formula  symmetry  system  method  remark  result  lab value
Mn4N  Pm-3m  -  MS-PBEl  doubtful  heat of formation -0.01 eV per atom  formation enthalpy = -128.7 kJ/mol (298 K)
AgNi4Ir  No. 156  -  PBEsol+SOC  -  net magnetic moment μ 0.47 Bohr magnetons per atom  -
SnPb3Se3Te  No. 38  (001) plane strained biaxially by -1%  GGA-PBEsol  -  mean atomic volume 28.7 Å^3/atom  -
Mn3BeTe4  No. 115  uniaxial strain ε = +1.5% along [110]  r²SCAN  -  mean atomic volume 29.3 Å^3/atom  -
NbTi3Si2  No. 63  -  r²SCAN  -  density of states N(E) averaged over approximately EF ± 0.4 eV 0.549 states/eV per atom  -
Sc4PtZnAlGa  R3m  -  r²SCAN  -  density of states N(E) averaged over approximately EF ± 0.2 eV 0.473 states/eV per atom  -
Ga4In2SeS5  No. 8  strained +1.8% in shear between [010] and [100]  GW (G0W0@r2SCAN)  -  calculated Eg 2.27 eV  -
CdCs4As2  No. 166  -  r²SCAN  -  directional harmonic mean hole mass ⟨1/mh*⟩⁻¹ 1.342 m0; Voigt–Reuss–Hill shear modulus 5.16 GPa; VRH Young's modulus 13.60 GPa; c11 20.72 GPa; c12 8.88 GPa  -